Computed values

1. Cs₂Tl₂CdF₆ [C2/m, no. 12]: r2SCAN meta-GGA first-neighbor distance r(Cd–F) 2.22 Å, first-neighbor distance r(Tl–F) 2.53 Å, first-neighbor distance r(Cs–F) 2.92 Å
2. HfO₂ [Pmn2₁, no. 31]: r2SCAN meta-GGA first-neighbor distance r(Hf–O) 2.06 Å
3. CaAu₂Sb [Pmmm, no. 47]: r2SCAN meta-GGA smallest gold–gold separation d_min 2.69 Å, first-neighbor distance r(Au–Sb) 2.80 Å, first-neighbor distance r(Ca–Au) 3.22 Å
4. PdInSn [Fmmm]: r2SCAN meta-GGA smallest palladium–palladium separation d_min 2.83 Å, first-neighbor distance r(Pd–Sn) 2.84 Å, first-neighbor distance r(Pd–In) 2.87 Å
5. Sc₂Co₃Si [R3̄m, no. 166]: r2SCAN meta-GGA first-neighbor distance r(Co–Si) 2.41 Å, first-neighbor distance r(Sc–Co) 2.84 Å
6. GdY₃Ni₄ [Pm, no. 6]: r2SCAN meta-GGA smallest nickel–nickel separation d_min 2.48 Å, first-neighbor distance r(Gd–Ni) 2.86 Å, first-neighbor distance r(Y–Ni) 2.86 Å
7. CH₄Co₂O₇P₂ [C2/c, no. 15]: r²SCAN+rVV10 first-neighbor distance r(H–O) 0.98 Å, first-neighbor distance r(H–C) 1.09 Å, first-neighbor distance r(P–O) 1.52 Å, first-neighbor distance r(Co–O) 1.96 Å
8. ZrWIr₆ [P6̄m2, no. 187]: r2SCAN meta-GGA smallest iridium–iridium separation d_min 2.67 Å, first-neighbor distance r(W–Ir) 2.75 Å, first-neighbor distance r(Zr–Ir) 2.78 Å
9. MoMnCo₆ [Pmm2, no. 25]: r2SCAN meta-GGA smallest cobalt–cobalt separation d_min 2.40 Å, first-neighbor distance r(Mn–Co) 2.47 Å, first-neighbor distance r(Mo–Co) 2.51 Å
10. AmI3 [Cmcm]: r²SCAN+rVV10 first-neighbor distance r(Am–I) 3.12 Å
11. Nb₄SiC₃ MAX phase: r2SCAN meta-GGA first-neighbor distance r(Nb–C) 2.19 Å, first-neighbor distance r(Nb–Si) 2.67 Å
12. LaZr₂Pt₂ [I4/mmm, no. 139]: r2SCAN meta-GGA smallest platinum–platinum separation d_min 2.69 Å, first-neighbor distance r(Zr–Pt) 2.70 Å, first-neighbor distance r(La–Pt) 3.56 Å
13. LaFe₄Zn₈ [I4/mmm, no. 139]: r2SCAN meta-GGA smallest iron–iron separation d_min 2.49 Å, first-neighbor distance r(Fe–Zn) 2.55 Å, smallest zinc–zinc separation d_min 2.68 Å, first-neighbor distance r(La–Zn) 3.09 Å
14. KPr(CO₃)₂ [C2/c, no. 15]: r2SCAN meta-GGA first-neighbor distance r(C–O) 1.27 Å, first-neighbor distance r(Pr–O) 2.40 Å, first-neighbor distance r(K–O) 2.83 Å
15. Fe₄CoRh₃ [P4/mmm, no. 123]: r2SCAN meta-GGA first-neighbor distance r(Fe–Co) 2.49 Å, first-neighbor distance r(Fe–Rh) 2.58 Å
16. CuIr₂Te₄ [Fd3̄m, no. 227]: r2SCAN meta-GGA first-neighbor distance r(Cu–Te) 2.59 Å, first-neighbor distance r(Ir–Te) 2.66 Å